Computed values

With r2SCAN+rVV10, we obtain for triclinic CuC6O4N8H4 [P-1] an antiferromagnetic ordering temperature of 1.9 K, a mean-field ordering temperature of 8.0 K and a ΘCW of -7.4 K. In experiments on LuCrO3 (Pnma), the Néel temperature is 112 K (orthorhombic perovskite, Pnma). With r2SCAN+U, we obtain for LuCrO3 [Pnma] an antiferromagnetic ordering temperature of 49 K, a mean-field ordering temperature of 71 K, a ΘCW of -73 K, a total magnon bandwidth W_mag of 13 meV, a maximum magnon velocity of 4.7 km s⁻¹ and a lowest magnon velocity of 3.1 km s⁻¹.